Computed values

Crystal, Symmetry, Method, Result
FeTa2Se4, "C2/m, monoclinic", DFT (r2SCAN), bulk resistivity times mean free path along the axis where the product is largest 163 ×10⁻¹⁶ Ω m²
Mg14ZrCu, "Amm2, orthorhombic", DFT (r2SCAN), bulk resistivity times mean free path along the axis where the product is largest 30.6 ×10⁻¹⁶ Ω m²
Y5Ni2As, I4/mcm, DFT (r2SCAN), bulk resistivity times mean free path along the axis where the product is largest 35.1 ×10⁻¹⁶ Ω m²
La2ScS3, "P-3m1, trigonal", DFT (r2SCAN), bulk resistivity times mean free path along the axis where the product is largest 14.5 ×10⁻¹⁶ Ω m²
CoNi3, "Pmm2, orthorhombic", DFT (r2SCAN), bulk resistivity times mean free path along the axis where the product is largest 7.01 ×10⁻¹⁶ Ω m²; transport spin polarization 57 %
HfPd2Au4, C2/m, DFT (r2SCAN), bulk resistivity times mean free path along the axis where the product is largest 21.2 ×10⁻¹⁶ Ω m²
Zr2Cu2Si3, Cmcm, DFT (r2SCAN), bulk resistivity times mean free path along the axis where the product is largest 41.0 ×10⁻¹⁶ Ω m²
In2Ga5Sn2, "C2/m, monoclinic", DFT (r2SCAN), bulk resistivity times mean free path along the axis where the product is largest 15.6 ×10⁻¹⁶ Ω m²
ordered LaMg0.5Zn1.5Cu2, "P-4m2, tetragonal", DFT (r2SCAN), bulk resistivity times mean free path along the axis where the product is largest 17.0 ×10⁻¹⁶ Ω m²
Ta2Te3, "C2/m, monoclinic", r2SCAN+rVV10, bulk resistivity times mean free path along the axis where the product is largest 99.6 ×10⁻¹⁶ Ω m²
VCuSb, "I4/mmm, tetragonal", DFT (r2SCAN), bulk resistivity times mean free path along the axis where the product is largest 34.2 ×10⁻¹⁶ Ω m²
NaIrIn3, "Cmmm, orthorhombic", DFT (r2SCAN), bulk resistivity times mean free path along the axis where the product is largest 29.2 ×10⁻¹⁶ Ω m²
Sr2LaSe3, "P-3m1, trigonal", r2SCAN+rVV10, bulk resistivity times mean free path along the axis where the product is largest 160 ×10⁻¹⁶ Ω m²
La6RuZn5, "Immm, orthorhombic", DFT (r2SCAN), bulk resistivity times mean free path along the axis where the product is largest 23.3 ×10⁻¹⁶ Ω m²
Ta2NbZn, "P21/m, monoclinic", DFT (r2SCAN), bulk resistivity times mean free path along the axis where the product is largest 15.8 ×10⁻¹⁶ Ω m²
Ag5Cu3F12, "P-62m, hexagonal", r2SCAN+U, bulk resistivity times mean free path along the axis where the product is largest 416 ×10⁻¹⁶ Ω m²; transport spin polarization -99 %
SrIrPdGa2, "P4/nmm, tetragonal", DFT (r2SCAN), bulk resistivity times mean free path along the axis where the product is largest 34.9 ×10⁻¹⁶ Ω m²
La6CuZn5, Immm, DFT (r2SCAN), bulk resistivity times mean free path along the axis where the product is largest 18.9 ×10⁻¹⁶ Ω m²
Zr4AlC2S, "P-6m2, hexagonal", DFT (r2SCAN), bulk resistivity times mean free path along the axis where the product is largest 65.9 ×10⁻¹⁶ Ω m²
Sr4LaTi5O15, C2/m, r2SCAN+U, bulk resistivity times mean free path along the axis where the product is largest 52.6 ×10⁻¹⁶ Ω m²; transport spin polarization 89 %
NbPdAu, "Pnma, orthorhombic", DFT (r2SCAN), bulk resistivity times mean free path along the axis where the product is largest 24.5 ×10⁻¹⁶ Ω m²
Mn3IBr7, "Cm, monoclinic", r2SCAN+U+rVV10, bulk resistivity times mean free path along the axis where the product is largest 192 ×10⁻¹⁶ Ω m²; transport spin polarization 100 %
Y4SiCBi, "Cmcm, orthorhombic", DFT (r2SCAN), bulk resistivity times mean free path along the axis where the product is largest 31.8 ×10⁻¹⁶ Ω m²
YMg3Pt2, "Pmc21, orthorhombic", DFT (r2SCAN), bulk resistivity times mean free path along the axis where the product is largest 26.7 ×10⁻¹⁶ Ω m²